Calculated properties

1. hydrogen interstitial near the interface between orthorhombic HfO2(100) and amorphous SiO2, 1.8 Å inside a-SiO2 from interface 1, coordinated by 1 O (q = +1) or 1 Si (q = -1): r2SCAN meta-GGA (remark: one site in one model; a metastable level in HSE06; the H stays a proton, with its electrons on the stack's own atoms; the same calculation in HSE06 missed its lab check) Fermi energy, from the orthorhombic HfO2 VBM, at which charge states +1 and 0 are equally stable 4.30 eV, Fermi energy, from the orthorhombic HfO2 VBM, at which charge states 0 and -1 are equally stable 1.38 eV